Calculated properties

HSE06 run on InMgSc2 (Cmcm), Cd_In center, 1/12 substitution finished: density of states within about 0.4 eV of the Fermi level = 0.543 states/eV per atom
SCAN run on Ge2HfTi3 (Fmm2) finished: density of states within about 0.4 eV of the Fermi level = 0.916 states/eV per atom